When a Ga atom (neighbours O at 1.82, 1.83, 1.85 and 1.88 Å; nearest metal Ga at 2.85 Å; 4.77 Å from the defect) at an O vacancy holding one H (charge 0; as H on metal; the missing O was bonded to 2 In and 1 Ga; nearest metals Ga at 1.7 Å, In at 2.7 Å, Zn at 3.3 Å, Ga at 3.3 Å and In at 3.4 Å) in amorphous InGaZnO4 with a low mass density of 4.75 g cm⁻³ is calculated with r2SCAN (remark: a learned potential made the glass), the s-projected atomic spin population (PAW sphere) is 0.003 electrons, the p-projected spin density integrated over the atomic PAW sphere is 0.002 electrons and the d contribution to the atomic spin moment inside the PAW sphere is 0.001 electrons.